gaseous GeF2Cl, name: chlorodifluorogermyl radical by binary-encounter-Bethe (BEB) theory on G0W0 levels//ωB97X-D3(BJ) (remark: not checked against measurements) → position of the maximum in the electron ionisation cross-section 87 eV
gaseous ZnCl2(OH2), name: aquadichlorozinc by binary-encounter-Bethe (BEB) theory on G0W0 levels//ωB97X-D3(BJ) (remark: not checked against measurements) → position of the maximum in the electron ionisation cross-section 78 eV
gaseous BCpCl2, name: dichloro(cyclopentadienyl)borane by binary-encounter-Bethe (BEB) theory on G0W0 levels//ωB97X-D3(BJ) (remark: not checked against measurements) → position of the maximum in the electron ionisation cross-section 71 eV
gaseous ZnEt(CF3), name: ethyl(trifluoromethyl)zinc by binary-encounter-Bethe (BEB) theory on G0W0 levels//ωB97X-D3(BJ) (remark: not checked against measurements) → position of the maximum in the electron ionisation cross-section 97 eV
gaseous AlCl3(AsH3), name: (arsine)trichloroaluminium by binary-encounter-Bethe (BEB) theory on G0W0 levels//ωB97X-D3(BJ) (remark: not checked against measurements) → position of the maximum in the electron ionisation cross-section 64 eV
gaseous GeCl(OH)3, name: chlorotrihydroxygermane by binary-encounter-Bethe (BEB) theory on G0W0 levels//ωB97X-D3(BJ) (remark: not checked against measurements) → position of the maximum in the electron ionisation cross-section 84 eV
gaseous GaHFCl, name: chlorofluorohydridogallium by binary-encounter-Bethe (BEB) theory on G0W0 levels//ωB97X-D3(BJ) (remark: not checked against measurements) → position of the maximum in the electron ionisation cross-section 88 eV
gaseous MgMeCl, name: chloro(methyl)magnesium by binary-encounter-Bethe (BEB) theory on G0W0 levels//ωB97X-D3(BJ) (remark: not checked against measurements) → position of the maximum in the electron ionisation cross-section 62 eV